Computed values

At the HSE06 level, a substitutional chlorine impurity at the oxygen site neighboring a substitutional nitrogen impurity at the oxygen site in monoclinic ZrO2 in P21/c (charge +3, spin 1/2, on the O site with 3 Zr at a mean 2.09 Å and the O site with 3 Zr at a mean 2.09 Å, about C1 symmetry, nucleus: Cl with 4 Zr at 2.45 to 2.97 Å and 3 O at 2.62 to 2.80 Å, part of the defect, 2.99 Å from the atom with the most spin) (remark: the isotropic part lacks core polarization; in a test radical the isotropic part was over 25% off the all-electron value) shows a smallest-magnitude principal value of the ³⁵Cl hyperfine tensor of 2.78 MHz, an intermediate-magnitude principal value of the ³⁵Cl hyperfine tensor of 2.84 MHz and a largest-magnitude principal component of A(³⁵Cl) of 6.58 MHz.